Computed values

compound; symmetry; theory; CBM effective mass [m_e]
CsBaP; P4/nmm; r2SCAN meta-GGA; 0.31